DFT results

optB88-vdW//rev-vdW-DF2 gives the reaction Ru(chd)(CO)3* → Ru(cyclo[CH2CHCHCHCHCH])(CO)3* + H* on Al-terminated RuAl(100) precovered with 16.1 H per nm² (1.61 nm² cell, chd: 1,3-cyclohexadiene) (remark: the same calculation in rev-vdW-DF2 missed its lab check on clean surfaces' barriers; any barrier to entering the layer is left out) an energy of the transition state relative to the gas-phase reactant of -1.01 eV.
PBEsol ΔSCF on r2SCAN+rVV10 geometries predicts that a surface O atom (bonded to H and 2 La; 0.1 Å above the adsorbate-free surface's top heavy atom) beside reacted HCOOH (split into CHO2 (on La) and H (on O)) on hydroxyl-covered hexagonal La2O3(0001) bearing 10.0 OH groups per square nanometer (surface coverage 0.83 nm⁻²) (remark: its lab check passed, but had no case like this; one of several forms of this termination; the surface is metastable, as it has a lower form; the substrate's O line converged slowly; other products may be lower; a little less sure, as it converged slowly) has a core-level O 1s binding-energy shift (relative to the substrate's own line) of 1.82 eV.
r2SCAN+rVV10 on rev-vdW-DF2 geometries gives an ordered monolayer of the amine C18H39N (R-NH2 → RNH2*, R = octadecyl) on adsorbate-free Ta(110) surface (molecular coverage 3.72 nm⁻², 2 per periodic cell) (remark: not checked against measurements) a reaction energy per molecule (from the uncoated surface and the gas, negative if favourable) of -2.65 eV and a work function of the uncoated surface of 5.01 eV.
HSE06 hybrid DFT predicts that the (In_Hf–N_O) defect complex in m-hafnia (charge +1, spin 1/2, on the O site with 3 Hf at a mean 2.08 Å, about C1 symmetry, nucleus: Hf with 7 O at 2.05 to 2.27 Å, 3.08 Å from the atom with the most spin) (remark: the isotropic part lacks core polarization) has an isotropic ¹⁷⁷Hf hyperfine coupling a of 16.5 MHz and an axial ¹⁷⁷Hf hyperfine coupling b (A∥ = a + 2b) of 1.49 MHz.